{"compound": "(010) InGaSb2 surface", "space_group": "Cm", "system": "11.4 Å film", "method": "DFT-LDA", "remark": "doubtful: it includes the strain energy of another functional's geometry", "specific surface energy [J/m²]": 0.48}
{"compound": "(100) CoCu surface", "space_group": "C2/m", "system": "12.1 Å film", "method": "DFT (PBEsol)", "specific surface energy [J/m²]": 2.04}
{"compound": "Cd3ZnTeSSe2", "space_group": "Cm", "method": "Stillinger-Weber (force field)", "bulk modulus B [GPa]": 57}
{"compound": "Te8S", "space_group": "C2", "system": "(100) surface, 11.0 Å film", "method": "DFT (PBE)", "remark": "doubtful: the k-points may have missed a band edge, or a crossing of bands", "computed Eg [eV]": 0.88}
{"compound": "RuCuAl4", "space_group": "R-3m", "system": "neutral ruthenium monovacancy, 24-atom cell", "method": "r2SCAN meta-GGA", "average outward relaxation of the first-neighbor shell around the defect [angstrom]": 0.030, "maximum displacement of a host atom from its unrelaxed position [angstrom]": 0.035}
{"compound": "In5P3Bi2", "space_group": "I-4m2", "system": "silicon on the indium site (site 3 of 3), 10% Si", "method": "DFT (PBE)", "near-Fermi-level density of states (DOS, window half-width ≈ 0.4 eV) [states/eV per atom]": 0.153}
{"compound": "SnC", "space_group": "P6_3mc", "system": "neutral interstitial lithium atom, 48-atom cell, Sn-rich", "method": "r2SCAN+rVV10", "remark": "doubtful", "ΔEf [eV]": 1.12}
{"compound": "delafossite PdCoO2", "space_group": "R-3m", "method": "DFT (PBEsol)", "remark": "doubtful: it includes the strain energy of another functional's geometry", "ΔHf [eV per atom]": -0.94}